First-principles data

- NbMoGe2Si2 (space group F222), -2.25% uniaxial strain along [100]: PBE D(E) averaged from about 0.2 eV below to about 0.2 eV above E_F 0.458 states/eV per atom, energy relative to the unstrained structure 7.370 meV per atom, uniaxial stress (tension positive) -6.993 GPa
- NiAs-type molybdenum mononitride, [1-100] axis strained uniaxially by +3%: WC D(E) averaged from about 0.2 eV below to about 0.2 eV above E_F 0.494 states/eV per atom, ⟨v_F⟩ 6.540 10⁵ m/s
- SnSiGe2 (space group R3m): PBEsol (remark: doubtful) D(E) averaged from about 0.2 eV below to about 0.2 eV above E_F 0.053 states/eV per atom
- Au2CuAl (space group P-6m2, #187), under an applied pressure of 4 GPa: SCAN (remark: doubtful) D(E) averaged from about 0.2 eV below to about 0.2 eV above E_F 0.216 states/eV per atom